{"compound": "HoNiGa2", "space_group": "Cmcm", "method": "r2SCAN meta-GGA", "formation enthalpy [eV atom⁻¹]": -0.7}